First-principles data

Calculations on the etch reaction HfF4(s) + 2 H(Me2amd)(g) → HfF2(Me2amd)2(g) + 2 HF(g) (Me2amd = N,N'-dimethylacetamidinate) of bulk HfF4 (C2/c) with rev-vdW-DF2//r2SCAN+rVV10 (remark: only r2SCAN+rVV10 has a lab check's verdict) yield a net reaction energy per atom removed of 2.69 eV.

With ωB97M-V//r2SCAN+rVV10, we obtain for the etch reaction YF3(s) + 2 C2H6(g) → YF(C2H5)2(g) + 2 HF(g) of bulk YF3 (Pnma) (remark: only r2SCAN+rVV10 has a lab check's verdict) a net reaction energy per atom removed of 10.25 eV.

With rev-vdW-DF2//r2SCAN+rVV10, we obtain for the reaction Hf* + 4 F* + 4 CH3OH(g) → Hf vacancy + Hf(OCH3)4(g) + 4 HF(g) at a top Hf atom (originally bonded to already come out onto the surface, 6.3 Å from its site, and has 6 F) on fluorinated monoclinic HfO2(-111), with 18.3 F per nm² (in a rebuilt form of the surface, 1.31 nm² cell) (remark: r2SCAN+rVV10 missed its lab check on which materials etch; the surface has many rebuilt forms, and lower ones may exist; the surface is metastable, as it has a lower form) a net reaction energy per atom removed of 4.02 eV.

With ωB97M-V//r2SCAN+rVV10, we obtain for the etch reaction AlF3(s) + 3 NH3(g) → Al(NH2)3(g) + 3 HF(g) of bulk AlF3 (R-3c) (remark: only r2SCAN+rVV10 has a lab check's verdict) a net reaction energy per atom removed of 6.19 eV.

With RPBE//r2SCAN+rVV10, we obtain for the reaction In* + 3 F* + 3 HCOOH(g) → In vacancy + In(HCOO)3(g) + 3 HF(g) at a top In atom (originally bonded to 3 O and 3 F) on fluorinated bixbyite In$_2$O$_3$(111), F areal density 3.4 × 10¹⁴ cm⁻² (1.78 nm² slab cell) (remark: r2SCAN+rVV10 missed its lab check on which materials etch) a net reaction energy per atom removed of 3.02 eV.

Calculations on the reaction Zn* + 2 F* + SiCl4(g) → Zn vacancy + ZnFCl(g) + SiFCl3(g) at a top Zn atom (originally bonded to 4 F and 1 O) on fluorinated wurtzite ZnO(10-10), with 11.9 F per nm² (1.34 nm² cell) with HSE06-D3(BJ)//r2SCAN+rVV10 (remark: r2SCAN+rVV10 missed its lab check on which materials etch; the surface is metastable, as it has a lower form) yield a net reaction energy per atom removed of 1.43 eV.

Calculations on the reaction Hf* + 4 F* + 4 HCl(g) → Hf vacancy + HfCl4(g) + 4 HF(g) at a top Hf atom (originally bonded to 6 F) on amorphous-phase HfOF$_2$ (1.39 nm² slab cell) with r2SCAN+rVV10 (remark: this method missed its lab check on which materials etch; one site of one small amorphous model) yield a net reaction energy per atom removed of 3.71 eV.

Calculations on the reaction Al* + 3 F* + 3 HCOOH(g) → Al vacancy + Al(HCOO)3(g) + 3 HF(g) at a top Al atom (originally bonded to 4 F and 2 O) on amorphous-phase AlOF (with surface reconstruction, 1.39 nm² surface cell) with RPBE//r2SCAN+rVV10 (remark: r2SCAN+rVV10 missed its lab check on which materials etch; one site of one small amorphous model) yield a net reaction energy per atom removed of 3.42 eV.